Computed values

## Mg4Zn3 (P63/m)
r2SCAN results
per-atom electron population of the occupied Zn(3d) states: 10
Zn 3d-band center vs. E<sub>F</sub> (occupied states): -7.66 eV

## orthorhombic In<sub>2</sub>(TeO<sub>3</sub>)<sub>3</sub> (No. 62)
r2SCAN results
per-atom electron population of the occupied In(5s) states: 0.6
occupied In 5s band center relative to the valence band maximum: -5.55 eV
per-atom electron population of the occupied In(5p) states: 0.7
occupied In 5p band center relative to the valence band maximum: -3.98 eV
per-atom electron population of the occupied Te(5s) states: 1.4
occupied Te 5s band center relative to the valence band maximum: -8.25 eV

## rhombohedral NiIrF<sub>6</sub> (No. 148)
r2SCAN+U results
per-atom electron population of the occupied Ni(3d) states: 8.1
occupied Ni 3d band center relative to the valence band maximum: -3.13 eV
per-atom electron population of the occupied Ir(5d) states: 6.4
occupied Ir 5d band center relative to the valence band maximum: -3.17 eV
per-atom electron population of the occupied F(2p) states: 5.6
occupied F 2p band center relative to the valence band maximum: -4.77 eV

## Au2MnSn (P4/mmm)
r2SCAN results
per-atom electron population of the occupied Au(5d) states: 9.7
Au 5d-band center vs. E<sub>F</sub> (occupied states): -5.07 eV
per-atom electron population of the occupied Mn(3d) states: 5.5
Mn 3d-band center vs. E<sub>F</sub> (occupied states): -3.67 eV
per-atom electron population of the occupied Sn(5s) states: 1.7
Sn 5s-band center vs. E<sub>F</sub> (occupied states): -7.03 eV

## tetragonal CaNiGe<sub>3</sub> (No. 107)
r2SCAN results
per-atom electron population of the occupied Ni(3d) states: 8.9
Ni 3d-band center vs. E<sub>F</sub> (occupied states): -2.44 eV
per-atom electron population of the occupied Ge(4s) states: 1.6
Ge 4s-band center vs. E<sub>F</sub> (occupied states): -8.57 eV
per-atom electron population of the occupied Ge(4p) states: 2.9
Ge 4p-band center vs. E<sub>F</sub> (occupied states): -3.61 eV

## C24H10N2Na2O18Zn4 (C2/m)
r2SCAN+rVV10 results
per-atom electron population of the occupied N(2p) states: 3.6
occupied N 2p band center relative to the valence band maximum: -3.91 eV
per-atom electron population of the occupied H(1s) states: 0.6
occupied H 1s band center relative to the valence band maximum: -5.51 eV

## orthorhombic LiBaEuO<sub>3</sub> (No. 63)
r2SCAN results
per-atom electron population of the occupied O(2p) states: 5.1
occupied O 2p band center relative to the valence band maximum: -2.25 eV

## hexagonal Ru<sub>6</sub>CuP<sub>4</sub> (No. 187)
r2SCAN results
per-atom electron population of the occupied Ru(4d) states: 7.3
Ru 4d-band center vs. E<sub>F</sub> (occupied states): -2.83 eV
per-atom electron population of the occupied Cu(3d) states: 9.8
Cu 3d-band center vs. E<sub>F</sub> (occupied states): -2.28 eV
per-atom electron population of the occupied P(3p) states: 3.4
P 3p-band center vs. E<sub>F</sub> (occupied states): -5.20 eV

## trigonal RbKZn<sub>2</sub>AsP (No. 156)
r2SCAN+rVV10 results
per-atom electron population of the occupied As(4s) states: 1.8
occupied As 4s band center relative to the valence band maximum: -10.56 eV
per-atom electron population of the occupied As(4p) states: 4.7
occupied As 4p band center relative to the valence band maximum: -2.17 eV
per-atom electron population of the occupied P(3p) states: 4.7
occupied P 3p band center relative to the valence band maximum: -2.25 eV

## CuZn5 (P-62m)
r2SCAN results
per-atom electron population of the occupied Cu(3d) states: 9.8
Cu 3d-band center vs. E<sub>F</sub> (occupied states): -3.57 eV
per-atom electron population of the occupied Zn(3d) states: 10
Zn 3d-band center vs. E<sub>F</sub> (occupied states): -8.05 eV

## monoclinic C<sub>13</sub>H<sub>14</sub>N<sub>2</sub>O<sub>2</sub>S (No. 4)
r2SCAN+rVV10 results
per-atom electron population of the occupied N(2p) states: 3.2
occupied N 2p band center relative to the valence band maximum: -4.65 eV
per-atom electron population of the occupied S(3p) states: 1.6
occupied S 3p band center relative to the valence band maximum: -6.85 eV

## InCr5Se8 (F-43m)
r2SCAN results
per-atom electron population of the occupied In(5s) states: 1.0
In 5s-band center vs. E<sub>F</sub> (occupied states): -7.08 eV
per-atom electron population of the occupied In(5p) states: 1.6
per-atom electron population of the occupied Cr(3d) states: 4.7
Cr 3d-band center vs. E<sub>F</sub> (occupied states): -2.36 eV
per-atom electron population of the occupied Se(4p) states: 4.7